First-principles data

formula	case	method	volume per atom [Å^3/atom]
CuAu-ordered Ga₀.₅Al₀.₅N	-2% [001] uniaxial strain	revPBE+D3(BJ)	10.7
CdI2-type hafnium(IV) sulfide	-	DFT-LDA	20.7